{"formula": "Sr2Ag6Sn", "sg": "P-3m1", "case": "(10-10) surface, 10.3 Å film", "xc": "vdW-DF2", "remark": "doubtful: it includes the strain energy of another functional's geometry", "specific surface energy [J/m^2]": 0.5}
{"formula": "Hf3 P1 Te3(010) surface", "sg": "No. 11", "case": "3.8 Å film", "xc": "HSE06", "remark": "doubtful: it includes the strain energy of another functional's geometry", "specific surface energy [J/m^2]": 0.8}
{"formula": "As2 Ir1 La1(11-20) surface", "sg": "No. 166", "case": "4.1 Å film", "xc": "r²SCAN", "specific surface energy [J/m^2]": 1.0}
{"formula": "MgCN2", "sg": "I-42d", "case": "(110) surface, 9.5 Å film", "xc": "GGA-PBEsol", "remark": "doubtful: the cells may differ in a second way, such as a distortion that only some of them made, so their differences needn't come from the stated change", "specific surface energy [J/m^2]": 0.4}
{"formula": "Cu1 Rh3(11-20) surface", "sg": "No. 187", "case": "8.0 Å film", "xc": "LDA", "remark": "doubtful: it includes the strain energy of another functional's geometry", "specific surface energy [J/m^2]": 2.7}
{"formula": "Ca1 Mn2 N1 P1(100) surface", "sg": "No. 63", "case": "7.1 Å film", "xc": "PET-OMat-S (machine-learned potential)", "specific surface energy [J/m^2]": 1.5}
{"formula": "Cd1 Hg3 Mg1 Te5(010) surface", "sg": "No. 44", "case": "6.9 Å film", "xc": "PET-OMAD-S (machine-learned potential)", "specific surface energy [J/m^2]": 0.2}
{"formula": "Re1 Se1 Te1(001) surface", "sg": "No. 216", "case": "10.2 Å film", "xc": "GGA-PBEsol", "specific surface energy [J/m^2]": 0.6}
{"formula": "Cu1 Rh2 Sc4 Zn1(10-10) surface", "sg": "No. 166", "case": "6.6 Å film", "xc": "r²SCAN+rVV10", "remark": "doubtful: it includes the strain energy of another functional's geometry", "specific surface energy [J/m^2]": 1.8}
{"formula": "Co2AgAl4", "sg": "R3m", "case": "(11-20) surface, 5.6 Å film", "xc": "EAM (force field)", "specific surface energy [J/m^2]": 1.3}
{"formula": "Cl4 K2 O2 Os1(101) surface", "sg": "No. 139", "case": "10.8 Å film", "xc": "HSE06", "specific surface energy [J/m^2]": 0.1}
{"formula": "Co3 Cu3 Ta2(010) surface", "sg": "No. 8", "case": "5.4 Å film", "xc": "LDA", "remark": "doubtful: it includes the strain energy of another functional's geometry", "specific surface energy [J/m^2]": 3.2}
{"formula": "La1 O3 Ti1(001) surface", "sg": "No. 12", "case": "11.7 Å film", "xc": "AM05", "remark": "doubtful: it includes the strain energy of another functional's geometry", "specific surface energy [J/m^2]": 1.6}
{"formula": "CaIrO3-type MgGeO3(110) surface", "case": "10.8 Å film", "xc": "HISS+SOC", "remark": "doubtful: it includes the strain energy of another functional's geometry", "specific surface energy [J/m^2]": 1.7}
{"formula": "Ga1 Sc3(111) surface", "sg": "No. 221", "case": "10.0 Å film", "xc": "r²SCAN", "specific surface energy [J/m^2]": 1.3}
{"formula": "Ba1 Ga1 In2(010) surface", "sg": "No. 38", "case": "7.6 Å film", "xc": "HSEsol", "remark": "doubtful: it includes the strain energy of another functional's geometry", "specific surface energy [J/m^2]": 0.6}